First-principles data

F_O in a-InGaZnO4, charge +1, as a fluoride ion, with F bonded to Ga at 1.97 Å, Zn at 1.98 Å; r²SCAN (remark: a learned potential made the glass); highest harmonic LVM wavenumber of the defect in a rigid host 367 cm⁻¹; Bader partial charge on that fluorine -0.79 e